Computed values

crystal; symmetry; case; functional; result
vulcanite copper(II) telluride; No. 59; -; r2SCAN+D4; total magnetic moment per atom 0.0 μB/atom
layered lithium niobite; -; -; r2SCAN with independent particles and HSE06's gap, at long wavelengths; "static birefringence Δn (IPA) 0.954; independent-particle refractive index in the long-wavelength limit 2.79"
Ac2BeO4; No. 14; -; PBE0; PBE0 band gap 6.23 eV
LuHfZnGa3Al10; No. 99; -; DFT-PBEsol; "shear elastic modulus 47 GPa; tensile modulus 121 GPa"
ZnBeSe2; No. 160; (01-18) surface; r2SCAN+rVV10; E_surf 0.6 J m-2
Ba2Sr2AsPH2; No. 4; wavelength: 1550; HSE06 with independent particles, at 1550 nm; "index of refraction at λ = 1550 nm (HSE06, if hν is below the direct bandgap) 2.51; birefringence Δn at 1550 nm from the HSE06 band structure (for a photon energy below the direct gap) 0.073"
MgNi3O4; No. 221; -; DFT-r2SCAN; compression modulus 204 GPa
NaBa2CoN2; No. 136; -; DFT-r2SCAN; compression modulus 54 GPa
hexagonal antiperovskite Ba3SbN; No. 194; -; r2SCAN+rVV10; compression modulus 31 GPa
Pb2FeMoO6; No. 12; -; r2SCAN+U; total magnetic moment per atom 0.0 μB/atom
ScHfTiN3; Imm2; -; DFT-r2SCAN; volume 11 Å³/atom
SrGe2O5; Cmce; -; DFT-r2SCAN; total magnetic moment per atom 0.0 μB/atom